Computed values

[PBEsol ΔSCF on r2SCAN+rVV10 geometries] clean wurtzite ZnO(10-10), surface Zn atom (bonded to 3 O, and to Cl of the adsorbate; 0.1 Å below the adsorbate-free surface's top heavy atom) beside the adsorbed product of the step TiCl3* → TiCl2* + Cl* (earlier: TiCl4 dissociates at its bond to Cl), surface concentration Γ = 0.75 nm⁻² (remark: its lab check passed, but had no case like this; the product may have lower forms): XPS chemical shift of Zn 2p3/2 from the substrate component = 0.91 eV